ZnAu2PdY4 in R-3m, No. 166, +2% uniaxial strain along [11-20] by PBEsol+DMFT => largest lasting moment of a d shell in the paramagnet 0.019 μB, largest instantaneous moment of a d shell 0.729 μB, mass enhancement of the quasiparticles 1.001
Fe3Pd in Cmmm by PBEsol+DMFT => largest lasting moment of a d shell in the paramagnet 2.293 μB, largest instantaneous moment of a d shell 2.622 μB